First-principles data

The Mg–Sc complex (Mg_{Si}–Sc_{Si}) in 4H-silicon carbide (space group P6_3mc, No. 186) (4H polytype, charge -1, spin 1, on the hexagonal site of Si and the quasi-cubic site of Si, about C1 symmetry, nucleus: Sc with 4 C at 2.10 to 2.18 Å, part of the defect, 2.1 Å from the atom with the most spin) was studied in DD-PBE0 on HSE06 geometries (remark: not checked against measurements; the ground state is unsure), where its ⁴⁵Sc quadrupolar coupling constant CQ equals 9.65 MHz.